DFT results

## amorphous InGaZnO4, In atom (bonded to 5 O; 2.75 Å from the defect) at interstitial H (charge -1; as H on metal; nearest metals In at 1.8 Å, Zn at 2.0 Å, In at 2.2 Å, In at 2.7 Å and Zn at 2.8 Å)
HSE06 on r²SCAN geometries results
remark: such values missed their lab check, which had only other elements; a learned potential made the glass; usually not the lowest form at this charge
C_Q(¹¹⁵In): 295 MHz